Calculated properties

Compound, Case, Theory, Remark, Result
a layer of atomic N on the Rh(100) surface, 5.2 N atoms/nm², r²SCAN+rVV10 on rescaled rev-vdW-DF2 geometries, the same calculation in rev-vdW-DF2 missed its lab check on pure metals, "mean adsorption energy per N atom (N taken from gaseous NH3 minus 3/2 H2, negative if exothermic) 0.38 eV"
"CH3NC(CH3)N/NiSi(010) (Ni/Si-terminated, axis convention b < a < c)", -, rev-vdW-DF2, this method missed its lab check, "formation energy (against CH4(g), NH3(g) and H2(g)) 1.93 eV"
"vacancy-compensated Y-doped Pca2₁ ZrO2, Y on 12.5% of cation sites and vacancies on 3.12% of O sites", "(001) film at +2% biaxial strain, one quasi-random Zr28Y4O62 cell, uniform polarization reversal with the polar and spacer layers swapping roles", DFT (LDA), not checked against measurements; a more distorted form of the stress-free polar phase is lower, "switching barrier 20.5 meV per formula unit; energy of the reversed state relative to the start, with the dopants left in place 19.3 meV per formula unit; spontaneous polarization (half the charge switched along c) 40.4 μC/cm²"
"amorphous Si2N2O with 1.7 NH2, 3.4 OH and 3.4 NH per nm²", "etch step (*NH)2(*O)Si(OH) + HCl(g) → (*NH)2SiCl(OH) + *OH (HCl breaking the Si-O back bond), at the Si that starts bonded to O at 1.62, O at 1.66, N at 1.70 and N at 1.73 Å, whose 1.66 Å bond breaks, 1.18 nm² cell", r²SCAN+rVV10, "a proton is already shared or passed in the adsorbed state; one patch of a glass that a learned potential made; one site of one small amorphous model; the saddle covers only a later part of the step; the surface is metastable, as it has a lower form", zero-point correction to the activation barrier (from the adsorbed state) 0.00 eV